* (111) wolframite-type GaTaO₄ surface, O termination above O and O: r²SCAN surface energy 1.04 J/m2
* (101) SrRuO₄ surface [I4₁/a], Sr termination above O: r²SCAN surface energy 0.63 J/m2
* (110) cubic double perovskite Pb₂MgWO₆ surface, 2 O termination above Pb₂MgWO₂: r²SCAN surface energy 0.78 J/m2
* (110) YMgCu₄ surface [F-43m], half a plane of Cu termination above YMgCu₂: r²SCAN surface energy 1.54 J/m2
* (11-1) Sr₃NiScO₆ surface [C2/c], 2 Sr termination above O: r2SCAN+U surface energy 1.05 J/m2
* (01-15) delafossite AgAlO₂ surface [R-3m], half a plane of Ag termination above O: r²SCAN surface energy 1.36 J/m2
* (01-12) CuNiF₆ surface [R-3], half a plane of F termination above 2 F and CuNi: r2SCAN+U surface energy 0.73 J/m2
* (100) GaAl₄P₅ surface [Imm2], GaAl₄P₅ termination above GaAl₄P₅: r²SCAN surface energy 1.02 J/m2
* (10-10) Fe₇C₃ surface [P6₃mc], Fe termination above 2 Fe: r²SCAN surface energy 2.20 J/m2
* (10-10) Ba₃ScTe₅ surface [P6₃/mcm], Ba termination above Te: r2SCAN+rVV10 surface energy 0.50 J/m2
* (0001) YbZn₂As₂ surface [P-3m1], Zn termination above As: r²SCAN surface energy 0.53 J/m2
* (0001) InGaO₃ surface [R-3], Ga termination above 3 O: r²SCAN surface energy 1.24 J/m2
* (100) CuGa₂AsTe₂ surface [I-4m2], CuGa₂AsTe₂ termination above CuGa₂AsTe₂: r2SCAN+rVV10 surface energy 0.64 J/m2
* (101) NaNdO₂ surface [I4₁/amd], Na termination above O: r²SCAN surface energy 0.77 J/m2
* monoclinic MoO2 [P21/c], (11-1) surface, ending in O over O and Mo4O4: r²SCAN surface energy 1.62 J/m2
* (100) VRh surface [P4/mmm], half a plane of Rh termination above V: r²SCAN surface energy 2.70 J/m2